We ran DFT-r2SCAN on EuScIn₆ [P4/mmm] and found that its volume is 24.2 Å³ per atom.